Simulation summary

## otherwise H-passivated Si(001)-2×1 surface, reaction Cl* + H* → HCl(g) (recombinative desorption) with one atom from each of two neighbouring top atoms that aren't dimerised (SiH-Cl and SiH-H), in-plane supercell area 2.36 nm²
transition-state theory on RPBE//r2SCAN+rVV10 results
remark: r2SCAN+rVV10 missed its lab check on barriers; a lower path may exist
log₁₀ of the first-order rate constant for barrier crossing at 400 °C, in s⁻¹: -1.6
log₁₀ of the first-order rate constant for barrier crossing at 600 °C, in s⁻¹: 1.7
log₁₀ of the first-order rate constant for barrier crossing at 800 °C, in s⁻¹: 3.8
log₁₀ of the first-order rate constant for barrier crossing at 1000 °C, in s⁻¹: 5.3

## α-cristobalite SiO₂(101) terminated by 4.9 non-geminal single silanol groups per nm², reaction O-H* + MoOCl4 → O-MoOCl3* + HCl (first ligand exchange), in-plane supercell area 1.63 nm²
transition-state theory on rev-vdW-DF2//r2SCAN+rVV10 results
remark: r2SCAN+rVV10 missed its lab check on barriers; the products lie above the transition state
log10 of the rate coefficient in s⁻¹ for crossing the barrier out of the adsorbed state at 300 °C: 9.4
log10 of the rate coefficient in s⁻¹ for crossing the barrier out of the adsorbed state at 400 °C: 9.9